{"formula": "V5Ge", "sg": "Cmmm, orthorhombic", "xc": "SCAN", "calculated band gap [eV]": 0.00}
{"formula": "NbSnPtTe6", "sg": "R3, rhombohedral", "case": "+2% biaxial strain in the (0001) plane, other dimensions held", "xc": "HSE06", "calculated band gap [eV]": 0.00}
{"formula": "CrMn2", "sg": "Fd-3m, cubic", "case": "on the lattice of WMn2", "xc": "r2SCAN", "calculated band gap [eV]": 0.00}
{"formula": "VZrInAl", "sg": "P4mm", "xc": "PBEsol", "calculated band gap [eV]": 0.00}
{"formula": "Ta4RhIn", "sg": "I422", "xc": "HSE12s", "calculated band gap [eV]": 0.00}
{"formula": "SrPdCu4", "sg": "P-6m2, hexagonal", "case": "-0.75% biaxial strain in the (0001) plane", "xc": "HSE06", "calculated band gap [eV]": 0.00}
{"formula": "MnFe2Pt", "sg": "I-4m2, tetragonal", "case": "on the lattice of MoFe2Pt", "xc": "LDA", "remark": "doubtful", "calculated band gap [eV]": 0.00}
{"formula": "Pt2CoAl2", "sg": "I4/mmm, tetragonal", "xc": "PBEsol+DMFT", "calculated band gap [eV]": 0.00}
{"formula": "C4Cl4S3", "sg": "P-1", "case": "-1.5% biaxial strain in the (001) plane", "xc": "PBE0", "calculated band gap [eV]": 3.91}
{"formula": "Pb2La2ZnW2O12", "sg": "R-3, rhombohedral", "xc": "HSE06", "calculated band gap [eV]": 3.95}
{"formula": "germanium diselenide (GeSe2)", "sg": "I-42d, tetragonal", "case": "+2.4% biaxial strain in the (001) plane, other dimensions held", "xc": "evGW@r2SCAN", "calculated band gap [eV]": 3.53, "observed": "unstrained GeSe2 (amorphous): optical gap = 2.24 eV (298 K, approximate)"}
{"formula": "BeCu2GeS4", "sg": "I-4, tetragonal", "xc": "LDA", "calculated band gap [eV]": 1.10}
{"formula": "PtAgCuAl", "sg": "Pmmm, orthorhombic", "case": "-1.6% biaxial strain in the (001) plane", "xc": "LDA", "calculated band gap [eV]": 0.00}
{"formula": "Ti3Pd13", "sg": "P-6m2, hexagonal", "xc": "PBEsol", "calculated band gap [eV]": 0.00}
{"formula": "KMgIrCl6", "sg": "P312, trigonal", "xc": "r2SCAN", "calculated band gap [eV]": 2.53}
{"formula": "Nb3Ru4Ti", "sg": "I4/mmm, tetragonal", "xc": "PBEsol", "calculated band gap [eV]": 0.00}
{"formula": "ZnY2Pd3", "sg": "P4/mmm, tetragonal", "xc": "HSE06", "calculated band gap [eV]": 0.00}
{"formula": "CdHg2Zn3Se6", "sg": "Pmm2, orthorhombic", "xc": "HSE06", "calculated band gap [eV]": 1.16}
{"formula": "C7H8S", "sg": "P21", "case": "+3.6% biaxial strain in the (010) plane, other dimensions held", "xc": "M08-HX", "calculated band gap [eV]": 6.81}
{"formula": "hafnium titanate (HfTiO4)", "sg": "Cmmm, orthorhombic", "xc": "HSE06", "calculated band gap [eV]": 3.77, "observed": "HfTiO4 (orthorhombic, Pbcn): optical gap = 3.42 eV (film, annealed, indirect allowed transition, XPS Hf:Ti 0.38:0.62, optical absorption)"}
{"formula": "MoCrSb4", "sg": "Cm, monoclinic", "case": "+2.4% biaxial strain in the (001) plane", "xc": "HISS", "calculated band gap [eV]": 0.00}
{"formula": "Ni12AlAgCu2", "sg": "P-1, triclinic", "case": "+3% biaxial strain in the (010) plane", "xc": "HSE06", "calculated band gap [eV]": 0.00}
{"formula": "ZrPt7", "sg": "Fm-3m, cubic", "case": "+3% uniaxial strain along [111]", "xc": "LDA", "calculated band gap [eV]": 0.00}
{"formula": "Pb6S2SeTe3", "sg": "C2/m, monoclinic", "case": "+1.5% biaxial strain in the (001) plane, other dimensions held", "xc": "HSE06", "calculated band gap [eV]": 1.13}